crystal	system	functional	remark	result
gas-phase ligand exchange Ru(EtCp)(dmpd) + Al(CH3)3 → Ru(dmpd)(CH3) + Al(EtCp)(CH3)2	dmpd: 2,4-dimethylpentadienyl	PBE0-D3(BJ)//ωB97X-D3(BJ)	not checked against measurements	TS enthalpy at 298 K relative to separated reactants (singlet pathway, step 1 of 2) 120.0 kJ mol⁻¹
bare RuAl (110) substrate	C atom (bonded to 3 H and O) of intact adsorbed MeOH, coverage 1.00 per nm²	r2SCAN on r2SCAN+rVV10 geometries	-	Bader effective charge of carbon in the ground state 0.43 e; Bader atomic charge q(C) in the core-hole final state, hole charge counted -0.65 e; Bader electrons gained by the adsorbate upon core-hole creation (overestimates the charge transfer) 0.41
Si atom adsorbed on Pt-terminated Pt2Si(101) (I4/mmm phase)	ideal cut, lowest-energy termination	DFT (r2SCAN)	this method missed its lab check on pure metals' adatoms; this ideal face wouldn't be stable in equilibrium	migration energy Em for motion along [010] 0.38 eV; sum of formation and migration energies for diffusion along [010], stoichiometric composition at 300 °C 1.42 eV; migration energy Em for motion across [010] 0.38 eV; Q⊥ (E_f + Em) for diffusion perpendicular to [010], stoichiometric crystal at 300 °C 1.42 eV
gaseous NHF	name: fluorohydridonitrogen	PBE0-D3(BJ)//ωB97X-D3(BJ)	not checked against measurements; a ground state's spin is unsure	adiabatic ionisation energy 11.73 eV
gas-phase dissociative electron attachment e⁻ + GeCl3(OPh) → GeCl2(OPh)⁻ + Cl	-	r2SCAN-D4//ωB97X-D3(BJ)	not checked against measurements	thermodynamic energy threshold E_thr at 0 K 0.08 eV
O vacancy with 2 N in place of 2 O beside it near the interface of amorphous HfO2 on amorphous InGa3Zn2O8	0.7 Å into the amorphous InGa3Zn2O8 from interface 1	hybrid DFT (HSE06)	one site in one model; one charge is only metastable; the defect moves or rebonds away from this site; includes a wider rearrangement of the stack; this method missed its lab check	thermodynamic transition level ε(0/-1) relative to the valence band maximum of amorphous InGa3Zn2O8 6.16 eV; thermodynamic transition level ε(0/-2) relative to the valence band maximum of amorphous InGa3Zn2O8 4.49 eV
aqueous cleavage of the Si-N bond of Si(NHSiH3)3-NH2 (a cluster model of silicon nitride) by water (helped by acetic acid)	3 further explicit waters, etchant at 1 mol/L, associative path	LC-ωPBE-D3(BJ)/SMD//B3LYP-D4	this method missed its lab check; the change with temperature is unreliable; ωB97M-V's Si-N barriers are far below those from measured etch rates	log₁₀(k_TST/s⁻¹) per bond (80 °C, [etchant] = 1 M) 5.9
Sn-alloyed BaTiO3 perovskite with 3 Sn on the Ti sublattice per 8 formula units	one quasi-random cell, stress-free, space group Cm, pseudocubic axes a ≤ b ≤ c	r2SCAN+rVV10	this method missed its lab check	soft-mode frequency (E ∥ a) 233 1/cm; soft phonon frequency for polarization along b 254 1/cm; soft-mode wavenumber along c 254 1/cm; a-axis soft-mode contribution normalized to the a-axis ionic dielectric constant 0.12; fraction of the b-axis ionic permittivity due to the soft mode 0.29; relative weight of the soft mode in the phonon part of the permittivity (E ∥ c) 0.29